Simulation summary

When the gas-phase dissociative ionization e⁻ + Ti(vinyl)Cl3 → TiCl3 + C2H3⁺ + 2 e⁻ is calculated with r²SCAN-D4//ωB97X-D3(BJ) (remark: not checked against measurements), the 0 K thermochemical threshold energy is 11.37 eV. When the reaction PH2(tBu) → PH(tBu)* + H* (opening one of the surface's Si-Si bonds; PH2(tBu) = (tert-butyl)phosphine) on Si(100)-2×1:Cl, with a single Cl on every dimer atom (surface cell area 1.18 nm², p = 10 Pa) is calculated with transition-state theory on r²SCAN+rVV10 (remark: this method missed its lab check on sticking probabilities; the product can fall back, so it assumes a further step that takes 1 s; with estimated vibrations), the log₁₀ of the net reaction rate per surface site (s⁻¹) at 150 °C, side reactions ignored is -19.7, the log₁₀ of the net reaction rate per surface site (s⁻¹) at 250 °C, side reactions ignored is -18.7, the log₁₀ of the net reaction rate per surface site (s⁻¹) at 350 °C, side reactions ignored is -18.0 and the log₁₀ of the net reaction rate per surface site (s⁻¹) at 450 °C, side reactions ignored is -17.5.